First-principles data

TiCoRhSi in Cmmm, no. 65, at 5 gigapascals
functional: DFT (r2SCAN)
volume: 12 Å³/atom

YZrTiNi₉ in R3m, no. 160, biaxial ε_∥ = +2%, (0001) plane
functional: SevenNet-0 (machine-learned potential)
volume: 14 Å³/atom

Y₃Sc₃AsSe₅ in Cm, no. 8
functional: DFT (r2SCAN)
volume: 22 Å³/atom

HfNbCSb in P-3m1, no. 164
functional: PET-OMAD-S (machine-learned potential)
volume: 16 Å³/atom